LaLuNb2O8 (space group P2), neutral Li interstitial, 24-atom cell by PBEsol -> calculated largest energy gap near the Fermi level 3.428 eV, calculated energy gap between occupied and unoccupied states 0.000 eV
AgNCO (space group P2_1/m), Sn substitutional on N (SnN), 1 in 8 by r²SCAN -> calculated largest energy gap near the Fermi level 1.162 eV, calculated energy gap between occupied and unoccupied states 0.650 eV